Computed values

C6H24N4O8 in P-1; r²SCAN+SOC; valence spin splitting: 0.00 meV; valence spin splitting coefficient α: 0.00 eV Å; conduction spin splitting: 0.00 meV; conduction spin splitting coefficient α: 0.00 eV Å
AtCd2KO6 in R3; r²SCAN shifted to the HSE06 gap; theoretical onset above band gap: 0.75 eV; onset of direct absorption at 10 per μm: 2.86 eV; direct absorption at 589 nm: 0.31 per μm; efficiency of an ideal solar cell 0.5 μm thick by direct absorption: 12.3 %